DFT results

Q: What does HSE06 hybrid DFT give for a phosphorus vacancy near the interface of Al₂O₃ with the In-terminated (001) surface of InP (2.0 Å into the InP from interface 1, its upper cation-terminated (001) face against Al₂O₃) (remark: one site in one model; one charge is only metastable; includes a wider rearrangement of the stack; this method missed its lab check)?
A: The E_t − E_v (+3/+1), InP is -0.01 eV and the E_t − E_v (+2/+1), InP is -0.60 eV.